{"formula": "forsterite (Mg2SiO4)", "case": "Na substitutional on Mg", "xc": "the study of a defect (r2SCAN, along one configuration coordinate)", "width of the defect's emission band at half its height, at 300 K [eV]": 0.78, "defect's Huang-Rhys factor": 16.6}
{"formula": "M'-YTaO4", "case": "Ba substitutional on Y", "xc": "the study of a defect (r2SCAN, along one configuration coordinate)", "width of the defect's emission band at half its height, at 300 K [eV]": 0.66, "defect's Huang-Rhys factor": 22.1}
{"formula": "Bi24V2O41", "sg": "#16", "case": "In substitutional on vanadium", "xc": "the study of a defect (r2SCAN, along one configuration coordinate)", "width of the defect's emission band at half its height, at 300 K [eV]": 0.47, "defect's Huang-Rhys factor": 13.6}
{"formula": "LaP7", "sg": "P21/c", "case": "Ge on P's site", "xc": "the study of a defect (r2SCAN, along one configuration coordinate)", "width of the defect's emission band at half its height, at 300 K [eV]": 0.23, "defect's Huang-Rhys factor": 6.4}
{"formula": "Cd5Se4S", "sg": "#156", "case": "Cu substitutional on Cd", "xc": "the study of a defect (r2SCAN+rVV10, along one configuration coordinate)", "width of the defect's emission band at half its height, at 300 K [eV]": 0.19, "defect's Huang-Rhys factor": 5.5}
{"formula": "stannite-type CuZn2InS4", "case": "Cr substitutional on In", "xc": "the study of a defect (r2SCAN, along one configuration coordinate)", "width of the defect's emission band at half its height, at 300 K [eV]": 0.32, "defect's Huang-Rhys factor": 10.0}
{"formula": "tetragonal LaVO4", "sg": "#141", "case": "K substitutional on La", "xc": "the study of a defect (r2SCAN, along one configuration coordinate)", "width of the defect's emission band at half its height, at 300 K [eV]": 0.51, "defect's Huang-Rhys factor": 9.0}
{"formula": "alpha-quartz SiO2", "case": "Cr substitutional on Si", "xc": "the study of a defect (r2SCAN, along one configuration coordinate)", "width of the defect's emission band at half its height, at 300 K [eV]": 0.89, "defect's Huang-Rhys factor": 15.1}
{"formula": "InAlP2", "sg": "P-4m2", "case": "Cu on Al's site", "xc": "the study of a defect (r2SCAN, along one configuration coordinate)", "width of the defect's emission band at half its height, at 300 K [eV]": 0.21, "defect's Huang-Rhys factor": 5.1}
{"formula": "Mg4TeSe2S", "sg": "#115", "case": "Ag substitutional on Mg", "xc": "the study of a defect (r2SCAN+rVV10, along one configuration coordinate)", "width of the defect's emission band at half its height, at 300 K [eV]": 0.29, "defect's Huang-Rhys factor": 7.6}
{"formula": "beta-Ga2O3", "sg": "C2/m", "case": "Cu on Ga's site", "xc": "the study of a defect (r2SCAN, along one configuration coordinate)", "width of the defect's emission band at half its height, at 300 K [eV]": 0.57, "defect's Huang-Rhys factor": 14.7}
{"formula": "high-temperature GeS2", "case": "Al substitutional on Ge", "xc": "the study of a defect (r2SCAN+rVV10, along one configuration coordinate)", "width of the defect's emission band at half its height, at 300 K [eV]": 0.36, "defect's Huang-Rhys factor": 9.8}